Al on the Be site in ZnBeTe<sub>2</sub> (Pmn2<sub>1</sub>) was studied in r²SCAN+rVV10 with HSE06 band edges, where its trap level E<sub>t</sub> − E<sub>v</sub> (-1/+1) equals 1.94 eV and its trap depth E<sub>c</sub> − E<sub>t</sub> (-1/+1) equals 0.63 eV.
Within r²SCAN with HSE06 band edges, lanthanum oxyselenide (P-3m1) is found to have a p-type pinning level above the valence band edge of 0.00 eV and a depth of the n-type pinning level below E<sub>C</sub> of -0.36 eV.
Within r²SCAN, the neutral Zn vacancy in PrZn<sub>11</sub> (I4<sub>1</sub>/amd) (Wyckoff 8d, x = 0, y = 0, z = 0.5, zinc-rich growth) is found to have an E<sub>form</sub> of 0.55 eV.
Within r²SCAN+rVV10 with HSE06 band edges, N on S's site in KBiS2 (R-3m) (in the growth that favours it most) (remark: further charges may be stable) is found to have a formation energy with the Fermi level at midgap of 3.20 eV.
Within r²SCAN with HSE06 band edges, vanadium on the Al site in Ca<sub>3</sub>Al<sub>2</sub>As<sub>4</sub> (C2/c) (under the most favorable growth conditions for the defect) is found to have a defect formation energy of the -4 charge state for E<sub>F</sub> at the valence band edge of 7.48 eV.
the Ca(H<sub>2</sub>PO<sub>4</sub>)<sub>2</sub>·H<sub>2</sub>O (010) surface (P-1) (terminated by H over a half layer of O, H, O, H and O) was studied in r²SCAN+rVV10, where its height of occupied surface states above the valence-band maximum (VBM) equals 0.25 eV and its isotropic surface stress f (tensile positive) equals 0.3 N/m.
the barium ditelluride (112) surface (I4/mcm) (terminated by a half layer of Ba<sub>2</sub>Te<sub>2</sub> over Te) was studied in r²SCAN+rVV10, where its E<sub>surf</sub> equals 0.51 J m⁻².
Within r²SCAN, the SrP<sub>2</sub> (11-1) surface (P2<sub>1</sub>/c) (terminated by P over P, Sr and P, from the bulk band edges) is found to have an EA of 2.76 eV.
Within r²SCAN, the Ti<sub>10</sub>Si<sub>7</sub> (0001) surface (P-31m) (terminated by a half layer of Ti<sub>2</sub>Si over 3 Si) is found to have a work function of 3.95 eV.
Within HSE, the half-Heusler TiRhSb (100) surface (terminated by Rh over TiSb, from the bulk band edges) is found to have an EA of 3.11 eV.
Within r²SCAN, the α-TiAu (001) surface (terminated by Au over Ti) is found to have an isotropic surface stress f (tensile positive) of 3.4 N/m.
the BaSrCaMgSi<sub>2</sub>O<sub>8</sub> (11-20) surface (P3m1) (terminated by 2 O over BaSrCaMgSi<sub>2</sub>O<sub>4</sub>) was studied in r²SCAN, where its change in distance of the outermost O atoms from the slab midplane on relaxation equals -0.03 Å.
Within r²SCAN, the (001) surface of InGa7N8 (Cm) (ending in Ga2N2 over N, from the bulk band edges) is found to have an EA of 3.80 eV.
N on the O site in post-titanite CaGe<sub>2</sub>O<sub>5</sub> (4h site at (0.16, 0.07, 0.5), under the most favorable growth conditions for the defect) was studied in r²SCAN with HSE06 band edges (remark: further charges may be stable), where its defect formation energy of the 0 charge state for E<sub>F</sub> at the valence band edge equals 2.41 eV and its defect formation energy of the -1 charge state for E<sub>F</sub> at the valence band edge equals 5.03 eV.
Within r²SCAN, the Cu<sub>3</sub>MgFe<sub>2</sub>O<sub>8</sub> (10-11) surface (R-3m) (terminated by a half layer of Cu over Fe) is found to have a change in distance of the outermost Cu atoms from the slab midplane on relaxation of -0.27 Å.
Within r²SCAN, the neutral Ge vacancy in RbGe<sub>3</sub>TaO<sub>9</sub> (P-6c2) (in the germanium-rich limit) is found to have an E<sub>form</sub> of 9.30 eV.
Within HSE, the vacancy-ordered double perovskite cesium tellurium chloride (331) surface (terminated by 2 Cl (out of CsCl<sub>3</sub>) over CsCl (out of CsCl<sub>3</sub>) and Te, from the bulk band edges) is found to have an ionization potential of 6.86 eV.
the KSmS<sub>2</sub> (10-11) surface (R-3m) (terminated by a half layer of K over S) was studied in r²SCAN+rVV10 (remark: 4f levels left out), where its height of occupied surface states above the valence-band maximum (VBM) equals 0.19 eV and its isotropic surface stress f (tensile positive) equals 0.3 N/m.
the TiPdGe (11-21) surface (P-62m) (terminated by 2 Ge over 2 Ti) was studied in r²SCAN, where its work function equals 4.52 eV.
The (01-12) surface of InGaO3 (R-3) (ending in O over O and In, from the bulk band edges) was studied in r²SCAN, where its ionization potential equals 6.78 eV.
Sr<sub>i</sub> migration in strontium pyroantimonate (Imma) (ion charge: 2, path: the easiest) was studied in r²SCAN on a learned potential's paths, where its E<sub>m</sub> equals 0.06 eV.
O vacancy in KAgO (I4/mmm) was studied in r²SCAN with HSE06 band edges (remark: further charges may be stable), where its N<sub>unpaired</sub> (q = +1) equals 1 and its N<sub>unpaired</sub> (q = 0) equals 0.00.
Within HSE, the Al-vacancy pair (Al<sub>Si</sub>–V<sub>O</sub>) in hafnon (hafnium silicate) is found to have an E<sub>b</sub> for E<sub>F</sub> at the VBM (positive means attraction) of 0.88 eV, an E<sub>b</sub> for E<sub>F</sub> at midgap (positive means attraction) of 0.62 eV and an E<sub>b</sub> for neutral defects (positive means attraction) of 3.29 eV.
Within HSE, the Gd<sub>5</sub>Y<sub>11</sub>O<sub>24</sub> (001) surface (P1) (terminated by YO<sub>2</sub> over Y<sub>2</sub>O<sub>2</sub>, from the bulk band edges) is found to have an EA of 0.47 eV.